diamond cubic Si (space group Fd-3m), Ga on Si's site next to interstitial C, net spin 1 μB at charge 0 and 0 μB at charge -1, in a metastable form at charge -1; HISS + one-dimensional multiphonon theory with HSE06 coupling (remark: such values missed their lab check badly, and real capture can be far faster); σ_n(T = 300 K) for direct multiphonon capture of an electron at a defect of charge 0: 4.7e-15 cm²
4H-SiC, interstitial silicon, spin state with total moment 1 μB for defect charge +3 and 0 μB for defect charge +2; DD-r2SCAN + one-dimensional multiphonon theory with HSE06 coupling (remark: one charge is never the lowest (negative U); other routes probably dominate; the repulsion is overstated; such values missed their lab check badly, and real capture can be far faster); direct NMP hole capture cross section, 300 K, charge state +2: 1.9e-24 cm²
ferroelectric orthorhombic HfO2, lutetium atom occupying a hafnium lattice site, spin state with total moment 2 μB for defect charge +1 and 1 μB for defect charge 0; DD-r2SCAN + one-dimensional multiphonon theory with HSE06 coupling (remark: the same atoms are lower as another defect; from an extrapolated curve; near or past the s-wave limit, so it only shows fast capture; such values missed their lab check badly, and real capture can be far faster); direct NMP hole capture cross section, 300 K, charge state 0: 1.9e-14 cm²
InGaZnO4 (indium gallium zinc oxide) (space group P2/m, monoclinic), chromium atom occupying a gallium lattice site, ordered-cation model, N↑ − N↓ equivalent to 1 μB at q = +2 and 2 μB at q = +1; r2SCAN + one-dimensional multiphonon theory with HSE06 coupling (remark: other routes probably dominate; such values missed their lab check badly, and real capture can be far faster); σ_n(T = 300 K) for direct multiphonon capture of an electron at a defect of charge +2: 5.3e-18 cm²
GaN (gallium nitride), defect pair of a scandium atom occupying a gallium lattice site and a nitrogen vacancy defect, net magnetization 0 μB (q = +3), 1 μB (q = +2), metastable geometry for q = +2; r2SCAN + one-dimensional multiphonon theory with HSE06 coupling (remark: the pair isn't bound at some charges; one vibration describes it poorly; one charge would lose its carrier to a band; other routes probably dominate; such values missed their lab check badly, and real capture can be far faster); σ_n(T = 300 K) for direct multiphonon capture of an electron at a defect of charge +3: 1.1e-22 cm²
beta-Si3N4 (space group P6_3/m, hexagonal), interstitial iridium atom, spin state with total moment 1 μB for defect charge +2 and 2 μB for defect charge +1; r2SCAN + one-dimensional multiphonon theory with HSE06 coupling (remark: the carrier changes its orbital on the way; from an extrapolated curve; other routes probably dominate; depends on where the coupling is taken; such values missed their lab check badly, and real capture can be far faster); direct NMP hole capture cross section, 300 K, charge state +1: 1.4e-21 cm²